- CdZnS<sub>2</sub> in Pmm2, no. 25, neutral Zn vacancy (VZn) (site 1 of 2), 24-atom cell, from the pure elements: DFT (PBEsol) (remark: doubtful) formation enthalpy 4.1 eV
- MgZn<sub>6</sub>O<sub>7</sub> in I-4m2, no. 119: HSE06 hybrid DFT computed largest spacing between adjacent energy levels near the Fermi level 2.667 eV, computed E<sub>LUMO</sub> − E<sub>HOMO</sub> 2.667 eV
- delta-Pd<sub>2</sub>Al<sub>3</sub>: HSE06 hybrid DFT electronic DOS in a window of about ±0.4 eV centered on the Fermi energy 0.205 states/eV per atom
- BST50 in Imm2, no. 44: DFT-LDA (remark: doubtful: it includes the strain energy of another functional's geometry) BaTiO<sub>3</sub>–SrTiO<sub>3</sub> mixing energy (Amm2 endmembers as reference) 8.004 meV per atom
- TaNb<sub>3</sub>W<sub>2</sub>C<sub>3</sub> in P3m1, no. 156, neutral Nb vacancy (VNb) (site 3 of 3), 36-atom cell, from the pure elements: PET-OMat-S (machine-learned potential) formation enthalpy 3.7 eV
- Mg5AgIn4 in P4/mmm, (110) surface, 4.6 Å film: DFT-LDA workfunction 3.7 eV
- BaNi<sub>4</sub>O<sub>8</sub> in R-3m, no. 166: HSE12s highest spin moment of any atom 1.703 μB
- cesium tribromide (010) surface in Pnma, no. 62, 13.1 Å film: DFT-LDA computed E<sub>gap</sub> 2.2 eV